Calculated properties

Be substituting for O in BaNiO3 [P63mc] (4.17% Be) was studied in EV93 (remark: doubtful: the moment doesn't fit the electron count, so bands are partly filled on this k-mesh), where its calculated widest gap near the Fermi level equals 0.348 eV and its calculated gap between filled and empty levels equals 0.000 eV.
Within ωB97X, w-boron nitride is found to have a calculated widest gap near the Fermi level of 11.96 eV and a calculated gap between filled and empty levels of 11.96 eV. When BN (hexagonal, P63/mmc) is measured, the band gap is 6.4 eV (approximate).